{"formula": "the gas-phase reaction AlH2(dmap) → AlH(CH3N(CH2)CH2CH(CH3)O) + H2", "case": "dmap: 1-dimethylamino-2-propoxide", "xc": "optB88-vdW//PBE0-D3(BJ)", "remark": "the same calculation in ωB97M-V missed its lab check", "heat of reaction, ΔH, at 298 K [kJ mol⁻¹]": 106.5}
{"formula": "gas-phase reaction InH2(vinyl) → InH3 + C2H2", "xc": "r²SCAN-D4//PBE0-D3(BJ)", "remark": "not checked against measurements", "ΔrH(298 K) [kJ mol⁻¹]": 167.7}
{"formula": "gas-phase abstraction Ir(EtCp)(cod) + H → Ir(cyclo[CH2CH2CHCHCH2CHCHCH])(EtCp) + H2", "case": "cod: 1,5-cyclooctadiene", "xc": "ωB97M-V//ωB97X-D3(BJ)", "remark": "this method missed its lab check on transition metals' reaction enthalpies", "reaction enthalpy ΔHr (298 K) [kJ mol⁻¹]": -47.1, "molar Gibbs energy change on reaction at 100 °C and a pressure of 1 bar [kJ mol⁻¹]": -56.9, "molar Gibbs energy change on reaction at 200 °C and a pressure of 1 bar [kJ mol⁻¹]": -60.0, "molar Gibbs energy change on reaction at 300 °C and a pressure of 1 bar [kJ mol⁻¹]": -63.2, "molar Gibbs energy change on reaction at 400 °C and a pressure of 1 bar [kJ mol⁻¹]": -66.5}
{"formula": "the gas-phase reaction Ti(NMe2)3(OtBu) → Ti(NMe2)3(OH) + Me2C=CH2", "xc": "ωB97M(2)//PBE0-D3(BJ)", "remark": "not checked against measurements", "ΔrH(298 K) [kJ mol⁻¹]": 80.7}